formula; space group; case; functional; remark; result
hydroxylated wurtzite ZnO(101̄0) (OH_t 3.0 nm⁻², OH_br 3.0 nm⁻², H₂O 3.0 nm⁻²); -; "N atom (in C6H18HfN3; bonded to 2 C and Hf; one of 3 alike) of the adsorbed product of the step O-H* + Hf(NMe2)4 → O-Hf(NMe2)3* + HNMe2, coverage 0.75 per nm²"; r2SCAN ΔSCF on r2SCAN+rVV10 geometries; "not checked against measurements; the product may have lower forms"; "N 1s core-level shift with respect to N bound to 2 C and Hf in gas-phase Hf(NMe2)4 -1.04 eV; initial-state N 1s CLS vs N bonded to 2 C and Hf in Hf(NMe2)4(g) -0.17 eV; final-state contribution to the N 1s binding energy shift relative to N bonded to 2 C and Hf in gas-phase Hf(NMe2)4 -0.87 eV"
gas-phase protolysis MoCp2Cl2 + HCOOH → Mo(HCOO)CpCl2 + CpH; -; -; ωB97X-D3(BJ); -; "first reactant's reacting Mo–C bond length 2.22 Å; Mayer bond order of the reacting Mo-C bond in the first reactant 2.61; Hirshfeld stockholder charge of the first reactant's molybdenum atom 0.50 e; d(H–O) of the reacting bond in the second reactant 0.97 Å; MBO of the reacting H–O bond in reactant 2 0.95"
SiH₃N(CH₃)₂_ad → N(CH₃)₂_ad + SiH₃_ad on Br-precovered Mo₃Si(110) (Si-term., 7.4 Br_ad/nm²); -; 1.35 nm² cell; r2SCAN+rVV10//rev-vdW-DF2; the same calculation in rev-vdW-DF2 missed its lab check on clean surfaces' barriers; "energy barrier for the surface reaction from the adsorbed initial state 3.29 eV; ETS − E(gas-phase reactant) 2.85 eV"
N diffusion along the Cu(111)/O-terminated α-quartz SiO₂(0001) coincidence interface; -; matched at 4:1 surface cells, rotated by 0°, SiO2 strained by 2.8% and 2.8%; RPBE; "the same calculation in r2SCAN missed its lab check; an idealized interface; some host atoms leave their sites in the lowest form"; "interstitial N migration energy along [1̄01] 0.49 eV; interstitial N migration energy along [12̄1] 0.49 eV"
a-In–Ga–Zn–O with cation ratio In:Ga:Zn = 4:1:1; -; In atom (bonded to 6 O at 2.11 to 2.29 Å), defect-free, quenched sample 6; HSE06 on r2SCAN geometries; "such values missed their lab check, which had only other elements; a learned potential made the glass"; ¹¹⁵In C_Q 117 MHz
α-cristobalite SiO₂(101) with a single-silanol density of 4.9 nm⁻²; -; "reaction O-SiHMe(OEt)* + H2O → O-SiHMe(OH)* + EtOH (co-reactant's ligand exchange; following O-H* + SiHMe(OEt)2 → O-SiHMe(OEt)* + EtOH; the grafted Si is bonded to one O of the surface), 1.63 nm² cell"; transition-state theory on r2SCAN+rVV10; "this method missed its lab check on barriers; a higher saddle may lie on the way"; "log10 k for the surface reaction of the adsorbed reactant (k in s⁻¹, 300 °C) 2.1; log10 k for the surface reaction of the adsorbed reactant (k in s⁻¹, 400 °C) 3.4"
4H-SiC; -; Ti_{Si}–P_{C} center, in its lowest form at each charge; r2SCAN; not checked against measurements; "lowest eigenvalue of the elastic dipole tensor in charge state 0 (positive for lattice expansion) 13.2 eV; intermediate eigenvalue of the elastic dipole tensor in charge state 0 (positive for lattice expansion) 28.2 eV; highest principal component of the elastic dipole tensor, P_max (charge state 0, positive for expansion of the host) 30.1 eV"
wurtzite AlN; P63mc; Cr on Al's site, net spin 2 μB at charge +1 and 3 μB at charge 0; r2SCAN + one-dimensional multiphonon theory with HSE06 coupling; "from an extrapolated curve; other routes probably dominate; such values missed their lab check badly, and real capture can be far faster"; direct NMP electron capture cross section, 300 K, charge state +1 6.7e-23 cm²